Crystal & System & Method & Remark & Activation barrier for capture of an electron at charge -1, Marcus model [eV] \\
\hline
m-HfO2 & vacancy–scandium complex (V_O–Sc_Hf), on O bonded to 4 Hf at 2.20 Å on average, magnetization 0 μB per cell at charge -1 and 1 μB per cell at charge -2 & r2SCAN & the pair isn't bound at some charges; one charge would lose its carrier to a band; from an extrapolated curve; such barriers missed their lab check, and real ones can be far lower & 0.22 \\